Simulation summary

1. O₂ dissociation (O₂* → 2 O*) on Rh(111) with 6.0 preadsorbed CO per nm², 1.01 nm² cell: RPBE//rev-vdW-DF2 activation barrier from the adsorbed reactant 0.13 eV, reverse activation barrier from the separately adsorbed products 2.27 eV, energy of the transition state less that on the clean surface, both relative to the gas 0.28 eV
2. amorphous Al₂O₃ with 7.2 OH/nm², inhibitor layer of methanethiol (bound by MeSH + OH* → CH3S* + H2O), 1.11 nm² cell, 0.9 molecules per nm²: r2SCAN+rVV10 (remark: one patch of a glass that a learned potential made; the slab has a lower form) fraction of the surface covered by the molecules' van der Waals spheres 0.17, diameter of the widest opening 9.4 Å, mean height of the molecules' top atoms above the surface 2.0 Å
3. Ge, B at an interstitial site, charge +1: r²SCAN distance from B to Ge (the 2 nearest Ge) 2.15 Å, stretching force constant between B and Ge (the 2 nearest Ge) 5.9 eV/Å², distance from B to Ge (the 3rd to 5th nearest Ge) 2.35 Å, stretching force constant between B and Ge (the 3rd to 5th nearest Ge) 1.7 eV/Å²
4. RhAl (Pm-3m, #221), bound Cl–vacancy pair, with the vacancy on the Rh site,, Cl next to 8 Al and 5 Rh: PBEsol on rescaled r2SCAN geometries (remark: not checked against measurements; the small cell strains the interstitial, raising its energy) binding energy of interstitial Cl to the vacancy (positive if they attract, without zero-point energy) 4.37 eV, binding energy of interstitial Cl to the vacancy (positive if they attract, with zero-point energy from r2SCAN) 4.41 eV
5. a 6-atom Sn cluster on graphene, lowest form found, unreacted with the surface: PBEsol (remark: the same calculation in r2SCAN+rVV10 missed its lab check; the program warned about an electronic state) binding energy per atom against free atoms (positive if bound) 2.93 eV
6. Ru (P6₃/mmc, #194), Re_Ru at the prismatic ⟨a⟩ edge dislocation, Burgers vector 1/3⟨11-20⟩, line along [0001], glide plane (1-100), one defect per 8.5 Å of line: r2SCAN on PBEsol geometries (remark: this method missed its lab check in other metals) binding energy to the dislocation (positive if they attract) 0.18 eV
7. substitutional N at the Ta site 1.2 Å below the Si-terminated TaSi₂(10-12) surface, N relaxes off the site: rev-vdW-DF2 (remark: this method missed its lab check on pure metals) substitution energy (N taken from gaseous NH3 minus 3/2 H2, Ta returned to solid Ta) 3.09 eV, segregation energy (from the like site 4.2 Å deep, negative if this site is favored) -1.68 eV
8. gas-phase dissociative ionization e⁻ + AlMeCl2 → AlMeCl + Cl⁺ + 2 e⁻: CCSD(T)//ωB97X-D3(BJ) (remark: not checked against measurements) thermochemical threshold energy at 0 K 18.02 eV
9. V_O defect in the interface region of a-HfO₂ on a-Al₂O₃, 0.1 Å into the amorphous Al2O3 from interface 1, total charge +2, reaction: H in the O vacancy + H on a nearby anion → the vacancy + H2: HISS + transition-state theory with a kT/h prefactor (remark: one path at one site in one model; not checked against measurements) log10 of the zero-point-corrected forward rate per second (at 125 °C) 8.1, log10 of the zero-point-corrected forward rate per second (at 400 °C) 10.3, log10 of the zero-point-corrected reverse rate per second (at 125 °C) -4.9, log10 of the zero-point-corrected reverse rate per second (at 400 °C) 2.6
10. the aqueous cleavage of the Si-O bond of SiF3-OSiH3 (a cluster model of SiO2) by NH2O⁻, 3 further explicit waters, etchant at 1 mol/L, associative path: PBE0-D3(BJ)/SMD//B3LYP-D4 (remark: this method missed its lab check) Gibbs energy of the reactant complex relative to the separated reactants (25 °C) 49.1 kJ/mol, Gibbs energy of the first intermediate relative to the separated reactants (adduct, 25 °C) -41.1 kJ/mol, Gibbs energy of the second transition state relative to the separated reactants (Si-O forms and H transfer, 25 °C) -19.8 kJ/mol, Gibbs energy of the second intermediate relative to the separated reactants (adduct, 25 °C) -76.1 kJ/mol, Gibbs energy of the third transition state relative to the separated reactants (Si-N breaks, 25 °C) -44.7 kJ/mol, Gibbs energy of the third intermediate relative to the separated reactants (adduct, 25 °C) -77.2 kJ/mol
11. bare Mo(110), surface Mo atom (bonded to 10 Mo, and to Si of the adsorbate; 0.1 Å above the adsorbate-free surface's top heavy atom) beside reacted SiHCl3 (split into SiH (on Mo) and 3 × Cl (on Mo)), coverage 0.89 per nm²: r2SCAN on r2SCAN+rVV10 geometries (remark: other products may be lower) Bader charge of Mo (ground state) 0.10 e, Bader charge of Mo (with the core hole, counting its charge) -0.35 e
12. a-Si₃N₄ surface bearing 4.3 NH₂ groups and 4.3 NH groups per nm², reaction N-H* + MoCl5 → N-MoCl4* + HCl at a full inhibitor layer of HCOOH (bound by HCOOH + NH2* → CHO2* + NH3; 4.3 per nm²), less one molecule per cell,, 1.16 nm² cell, gas at 10 Pa: transition-state theory on rev-vdW-DF2//r2SCAN+rVV10 (remark: not checked against measurements; its edge-sharing tetrahedra may be unusually reactive; one patch of a glass that a learned potential made; the slab has a lower form; with estimated vibrations) log10 of the net rate per site in s⁻¹, ignoring competing reactions (250 °C) -1.9, log10 of the net rate per site in s⁻¹, ignoring competing reactions (400 °C) -1.6, log10 of the net rate per site in s⁻¹, ignoring competing reactions (550 °C) -1.4
13. substitutional N at the O site in a-InGaZnO with In:Ga:Zn = 1:1:4, at an O site originally bonded to Ga at 1.84 Å, Zn at 1.99 Å, In at 2.18 Å, Zn at 2.25 Å: HISS (remark: a learned potential made the glass; not checked against measurements, and a related check on crystals missed; one site in one model) transition level below conduction band (+1/-1) 1.63 eV, transition level above valence band (+1/-1) 1.58 eV
14. non-crystalline In-Ga oxide of metal composition In:Ga = 1:1, O atom (bonded to 1 In and 2 Ga; 3.47 Å from the defect) at interstitial H (charge +1; as a hydroxyl; nearest metals Ga at 2.5 Å, Ga at 2.6 Å, In at 2.7 Å, In at 3.0 Å and In at 3.0 Å): LAK on r2SCAN geometries (remark: such values missed their lab check; a learned potential made the glass) quadrupole coupling C_Q of ¹⁷O 6.15 MHz
15. monoclinic HfO2 (P21/c), Nb on Hf's site next to Si on Hf's site, charge +1, C1 symmetry, local vibrational mode: the 2nd highest of 2, mainly a stretch of O-Si: r²SCAN (remark: its lab check passed, but had no case like this; may lie within the host's longitudinal optical band) harmonic wavenumber 865 cm-1, harmonic wavenumber (³⁰Si in place of ²⁸Si at the defect's Si) 859 cm-1, harmonic wavenumber (¹⁸O in place of ¹⁶O at an O 1.66 Å from the defect's Si) 838 cm-1
16. gaseous SnFCl2, name: dichlorofluorotin: ωB97M-V//ωB97X-D3(BJ) Cl 3p share of the extra electron's orbital in the relaxed anion 35 %, Sn 5s share of the extra electron's orbital in the relaxed anion 34 %, Sn 5p share of the extra electron's orbital in the relaxed anion 21 %, F 2p share of the extra electron's orbital in the relaxed anion 7 %, root-mean-square radius of the extra electron's orbital in the relaxed anion 2.1 Å
17. gaseous MoOCl(NEtMe), name: chloro(ethylmethylamido)oxomolybdenum: r2SCAN-D4//ωB97X-D3(BJ) (remark: not checked against measurements; a ground state's spin is unsure) vertical ionization energy 7.46 eV, adiabatic ionization energy 7.11 eV, vertical electron affinity 0.98 eV, adiabatic electron affinity 1.14 eV
18. interstitial oxygen near the interface between amorphous HfO₂ and the underlying amorphous SiO₂, 2.2 Å into the amorphous SiO2 from interface 2, bonded to 1 O + 1 Si at charge 0, bonded to 1 Hf + 1 Si at charge -2: HSE06 (remark: one site in one model; a metastable level; includes a wider rearrangement of the stack; the defect moves or rebonds away from this site; not converged with the cell's size; this method missed its lab check) transition level above valence band of amorphous SiO2 (-1/-2) 1.58 eV, transition level below conduction band of amorphous SiO2 (-1/-2) 5.89 eV
19. bare W(110), reaction HfCp(NMe2)3 → Hf(C5H5)(NMe2)2* + NMe2* (HfCp(NMe2)3 = (cyclopentadienyl)tris(dimethylamido)hafnium) at a full inhibitor layer of butanethiol (bound by BuSH → C4H9* + S* + ½ H2; 2.7 per nm²), 1.48 nm² cell, gas at 10 Pa: transition-state theory on r2SCAN+rVV10 (remark: not checked against measurements; an unconfirmed saddle; the inhibitors move aside, over an unknown barrier; with estimated vibrations) log10 of the prefactor of the reaction from the adsorbed state in s⁻¹ (250 °C) 8.2, log10 of the rate constant of the reaction from the adsorbed state in s⁻¹ (250 °C) -12.2
20. aqueous [Cr(NH3)5(H2O)]³⁺, octahedral, quartet: ωB97M-V/SMD//B3LYP-D4 with 12 explicit outer waters total intrinsic atomic orbital charge on the outer waters 0.43 e
21. bare Ag(111), ordered monolayer of the thiol C12H10S (R-SH → RS* + ½ H2, R = biphenyl-4-yl), 3.97 molecules per nm², 2 per cell: r2SCAN+rVV10 on rev-vdW-DF2 geometries (remark: not checked against measurements; without the metal adatoms that real thiolates bind) reaction energy per molecule (from the uncoated surface and the gas, negative if favourable) -1.57 eV
22. amorphous BN with sp² bonding, reaction B-N + HF → B-F + H-N of one molecule with one B-N bond, at one 1.46 Å bond picked for a low transition state, with the attacked B bonded to 3 N, and the leaving N to 3 B at angles of 95° and 139° to the bond: rev-vdW-DF2 on r2SCAN+rVV10 geometries (remark: barely checked against measurements; the glass is a bond-switching model; probably about 0.2 eV too low, to judge by coupled cluster on molecules; the highest of 2 saddles; next to no barrier is left with zero-point energy) activation barrier (from the molecule's lowest state beside the bond) 0.02 eV
23. [Cu(C₃H₃O₄)(H₂O)₄]⁺ cation in water, square pyramidal, doublet, ligand bound by 1 carboxyl O, protonated at carboxyl O; ligand, in any protonation state: malonate: B3LYP-D4/C-PCM with no outer waters O-H bond length of the most positive H 0.972 Å, zero-point energy 436.9 kJ/mol, coordination number of Cu 5
24. methylated amorphous SiO₂ with 2.8 × 10¹⁴ Si-CH₃/cm² and 1.4 × 10¹⁴ OH/cm² (SiOCH model), reaction O-H* + Ru(dmbd)(CO)3 → O-Ru(CO)3(dmbd·H)* (Ru(dmbd)(CO)3 = tricarbonyl(2,3-dimethylbutadiene)ruthenium) at a full inhibitor layer of (dimethylamino)trimethylsilane (bound by SiMe3(NMe2) + H* → SiC3H9* + C2H7N; 0.7 per nm²), 1.45 nm² cell: HSE06-D3(BJ)//r2SCAN+rVV10 (remark: not checked against measurements; an unconfirmed saddle; one patch of a glass that a learned potential made; the slab may have a lower form) transition-state energy (relative to the separated reactants) 1.32 eV, activation barrier (from the adsorbed state) 1.97 eV, shift of the transition-state energy by the inhibitor (inhibited less uninhibited surface, each at its best site) 0.81 eV
25. 180° domain boundary on (10-10) in wurtzite CdSe, the zigzag inversion boundary IDB*, at +3% biaxial strain across the polar axis: r2SCAN+rVV10 (remark: not checked against measurements; small changes of the gap are unreliable) calculated band gap (of a single domain, on the supercell's k-mesh) 0.96 eV, calculated band gap (with the walls, on the supercell's k-mesh) 0.96 eV, valence band edge relative to a single domain's 0.02 eV, conduction band edge relative to a single domain's 0.02 eV
26. adatom of silicon on the Si-terminated (011) facet of NiSi in the MnP structure, ideal cut, lowest-energy termination: PBEsol + transition-state theory with r2SCAN vibrations (remark: the same calculation in r2SCAN missed its lab check on pure metals' adatoms) log10 of the defect's own diffusion coefficient in cm²/s at 300 °C (across [100]) -5.1
27. SnH₂⁺ (weakly bound adduct) + Cl⁻ channel in electron-impact dipolar dissociation of gas-phase SnH₂Cl: B2GP-PLYP-D3(BJ)//ωB97X-D3(BJ) (remark: not checked against measurements) thermochemical threshold energy at 0 K 6.91 eV
28. gas-phase dissociative electron attachment e⁻ + InMe3(py) → InMe2(py) + CH3⁻, py: pyridine: r2SCAN-D4//ωB97X-D3(BJ) (remark: not checked against measurements) thermochemical threshold energy at 0 K 2.63 eV
29. Pt_3 adsorbed on O-for-N substituted TiN(111) (the next N layer fully replaced by O), lowest flat-lying form: r2SCAN+rVV10 (remark: an idealized termination) shortest Pt-Pt distance within the cluster 2.44 Å, shortest distance to a surface O atom 2.01 Å, net Bader charge on the cluster 0.39 e, net Hirshfeld spin moment on the cluster 1.7 μB, adhesion energy against the free cluster frozen in this shape (positive if bound) 2.09 eV
30. polar orthorhombic (Pca21) ZrO2 with Mg on 3.12% of the cation sites and compensating vacancies on 1.56% of the O sites, clamped to the polar phase's (111) plane at -1% biaxial strain, in its own lowest orientation, one quasi-random Zr31MgO63 cell: LDA (remark: not checked against measurements) energy relative to the polar Pca21 film 0.0 meV per formula unit
31. gaseous SCl3, name: sulfur trichloride: ωB97X-D3(BJ) zero-point energy 0.107 eV
32. single Cu-for-Ta substitution in the uppermost atomic plane of Ta(110): rev-vdW-DF2 height of Cu above the clean surface's top atoms -0.14 Å, displacement of Cu from the lattice site 0.14 Å, distance from Cu to the nearest Ta 2.67 Å, Bader charge of Cu -0.63 e, largest displacement of a host atom 0.05 Å